Formula; Symmetry; System; Theory; Ionization potential [eV]
C2H6CdO6; P21/c; (001) surface, ending in HO over half a plane of H, H and CO, from the bulk band edges; hybrid DFT (HSE06); 8.1
CaMgGe; Pnma; (001)-oriented surface, Ca termination above Ge, from the bulk band edges; hybrid DFT (HSE06); 2.5
ordered Cd₀.₂₅Zn₀.₇₅Se; P4̄3m; (210)-oriented surface, Cd (out of CdZn) termination above Se, half a layer of Zn and Se, from the bulk band edges; hybrid DFT (HSE06); 5.7
K₃O(NO₂); I4cm; (100)-oriented surface, K termination above O, from the bulk band edges; hybrid DFT (HSE06); 2.4
BaSr₂GaO₄F; I4/mcm; (101)-oriented surface, half a layer of O₂F termination above Sr, from the bulk band edges; hybrid DFT (HSE06); 6.3
Y₃Mn₂Sb₃O₁₄; R3̄m; (101̄4)-oriented surface, half a layer of O termination above 3 O, from the bulk band edges; r2SCAN+U; 5.7
MgF₂; Pbcn; (110)-oriented surface, F termination above Mg, from the bulk band edges; DFT (r2SCAN); 9.7
ordered In₀.₅Ga₀.₅As₀.₅P₀.₅; R3m; (011̄8)-oriented surface, GaAs termination above InP, from the bulk band edges; hybrid DFT (HSE06); 5.1
Sr₂CaBi₂; P3̄m1; (101̄1)-oriented surface, Sr termination above Bi, from the bulk band edges; r2SCAN+rVV10; 2.7
AgInSeS; Cc; (110)-oriented surface, S termination above In, S and In, from the bulk band edges; r2SCAN+rVV10; 6.0
Fe₂TiO₅; C2/c; (112̄)-oriented surface, O termination above O, from the bulk band edges; r2SCAN+U; 7.4
Rb₂U₂O₇; P2₁/c; (001)-oriented surface, half a layer of O termination above O and O, from the bulk band edges; hybrid DFT (HSE06); 6.0
ZnWO₄; C2/c; (010)-oriented surface, 2 O termination above Zn, from the bulk band edges; r2SCAN+rVV10; 7.9
YSc₃(BO₃)₄; R32; (011̄2)-oriented surface, half a layer of O termination above YBO (out of YScB₂O₂), half a layer of O and O, from the bulk band edges; DFT (r2SCAN); 7.0
MnO(SO₄); C2/c; (111̄)-oriented surface, O termination above Mn, from the bulk band edges; r2SCAN+U; 7.3
ordered BeGe₀.₅Si₀.₅As₂; I4̄; (110)-oriented surface, BeGeAs₂ termination above As, from the bulk band edges; DFT (r2SCAN); 5.2